Calculated properties

## monoclinic ZrO2, substitutional Sr impurity at the Zr site, charge -1, spin 1/2, about C1 symmetry, nucleus: Zr with 7 O at 2.03 to 2.32 Å, 3.92 Å from the atom with the most spin
r²SCAN on HSE06 geometries results
remark: this charge is never the stable one; the isotropic part is numerically unsure by about 3 MHz; the isotropic part lacks core polarization; in a test radical the isotropic part was over 25% off the all-electron value
⁹¹Zr Fermi contact term A_iso: -6.66 MHz